DFT results

Zn atom inserted into amorphous Si₂N₂O, q = +1, ensemble mean over amorphous models, lowest-energy site in each by r2SCAN meta-GGA (remark: this method missed its lab check; a learned potential made the glass; the guest binds to a flaw of the glass in some cells) -> d_min(Zn–X), X = any neighbouring atom 1.99 Å